DFT results

AM05 run on NaHF2 (R-3m, #166), point defect Pb_{Na}, substituted fraction x = 1/8 finished: total spin moment m_s of the cell = 0.999 Bohr magnetons, maximum atom-resolved spin moment = 0.493 Bohr magnetons
r2SCAN run on arsenopyrite-type iridium pernitride, Ir-site Er, 1 in 12 finished: total spin moment m_s of the cell = 3 Bohr magnetons, maximum atom-resolved spin moment = 2.869 Bohr magnetons
PBEsol run on ordered Sr0.25Ca0.75O (Pm-3m, #221), point defect Bi_{Sr}, substituted fraction x = 1/4 (remark: doubtful: the moment doesn't fit the electron count, so bands are partly filled on this k-mesh) finished: total spin moment m_s of the cell = 0.776 Bohr magnetons, maximum atom-resolved spin moment = 0.025 Bohr magnetons
r2SCAN+D3(BJ) run on MgCu2SiS2Se2 (C2, #5), point defect N_{S}, substituted fraction x = 1/8 (remark: doubtful) finished: total spin moment m_s of the cell = 0.056 Bohr magnetons, maximum atom-resolved spin moment = 0.026 Bohr magnetons
r2SCAN+rVV10 run on ilmenite NiTiO3, point defect Si_{Ti}, substituted fraction x = 1/8 (remark: not the ground state) finished: total spin moment m_s of the cell = 16 Bohr magnetons, maximum atom-resolved spin moment = 1.655 Bohr magnetons
r2SCAN run on TiO2-II, point defect In_{Ti}, substituted fraction x = 1/16 finished: total spin moment m_s of the cell = 0.950 Bohr magnetons, maximum atom-resolved spin moment = 0.087 Bohr magnetons
SCAN+rVV10 run on hexagonal LiO (P63/mmc, #194), point defect Ta_{Li} (site 2 of 2), substituted fraction x = 1/16 (remark: doubtful) finished: total spin moment m_s of the cell = 2 Bohr magnetons
r2SCAN run on wurtzite InN (P63mc, #186), point defect Mn_{In}, substituted fraction x = 1/18 finished: total spin moment m_s of the cell = 3.926 Bohr magnetons, maximum atom-resolved spin moment = 3.432 Bohr magnetons
HISS run on ordered Mg0.5Cd0.25Hg0.25Te (I-4, #82), point defect As_{Te}, substituted fraction x = 1/16 (remark: doubtful) finished: total spin moment m_s of the cell = 1 Bohr magnetons
r2SCAN+D3(BJ)-ATM run on ordered Cd0.5Zn0.5Se0.75Te0.25 (Pm, #6), point defect P_{Se} (site 5 of 6), substituted fraction x = 1/12 (remark: doubtful: the moment doesn't fit the electron count, so bands are partly filled on this k-mesh) finished: total spin moment m_s of the cell = 0.556 Bohr magnetons, maximum atom-resolved spin moment = 0.155 Bohr magnetons
PBEsol run on Cs2Al2As2O9 (P-1, #2), point defect Ge_{As}, substituted fraction x = 1/4 finished: total spin moment m_s of the cell = 1 Bohr magnetons, maximum atom-resolved spin moment = 0.515 Bohr magnetons
PBEsol+U run on ordered Mg0.25Zn0.75O (Pmc21, #26), point defect N_{O} (site 3 of 4), substituted fraction x = 1/16 finished: total spin moment m_s of the cell = 1.001 Bohr magnetons, maximum atom-resolved spin moment = 0.444 Bohr magnetons
r2SCAN+D3(BJ) run on RbCaCl3 (R3c), neutral Ca-on-Rb antisite, 40-atom cell finished: total spin moment m_s of the cell = 1 Bohr magnetons, maximum atom-resolved spin moment = 0.181 Bohr magnetons
optPBE-vdW run on columbite-type SnO2, point defect Ca_{Sn}, substituted fraction x = 1/8 finished: total spin moment m_s of the cell = 2 Bohr magnetons, maximum atom-resolved spin moment = 0.374 Bohr magnetons
r2SCAN run on Ga3Al3P4As2 (P-4m2), Hg substituting for Ga (next to 4 As), 1 in 12 (remark: doubtful) finished: total spin moment m_s of the cell = 0.333 Bohr magnetons, maximum atom-resolved spin moment = 0.042 Bohr magnetons
r2SCAN+D3(BJ)-ATM run on M'-type YTaO4, point defect Ir_{Ta}, substituted fraction x = 1/4 finished: total spin moment m_s of the cell = 2 Bohr magnetons, maximum atom-resolved spin moment = 0.898 Bohr magnetons